DFT results

Compound & Symmetry & Case & Theory & Redness minus yellowness (a* − b*) \\
\hline
Li2AgSn2 & I4_1/amd & - & r²SCAN & -3 \\
NaB2P2 & Pmm2 & - & r²SCAN & 37 \\
CuMgS4 & P2_1/c & - & r²SCAN & 8 \\
Li15Cu8Si6 & P-3 & wavelength: 633, thickness: 10 & r²SCAN & -24 \\
CdMo6Se8 & R-3 & - & r²SCAN & -7 \\
BaPt2Cd2 & I4/mmm & wavelength: 633, thickness: 10 & GGA-PBEsol & 0.00 \\